Calculated properties

| Compound | Space group | Case | Method | Lattice strain Δd/d_0 of the (0001) planes [%] |
|---|---|---|---|---|
| Be | P6_3/mmc, hexagonal | +1.6% biaxial strain parallel to (0001) | DFT-PBEsol | -0.096 |
| LaNi2Si3 | P6/mmm | +2.4% biaxial strain in the (0001) plane | DFT-PBEsol | -1.640 |
| 2H-CrSe2 | - | +1% biaxial strain parallel to (0001) | rev-vdW-DF2 | -0.540 |
| TiMnO3 | R3c, rhombohedral | -2.25% biaxial strain parallel to (0001) | DFT-PBEsol | 2.257 |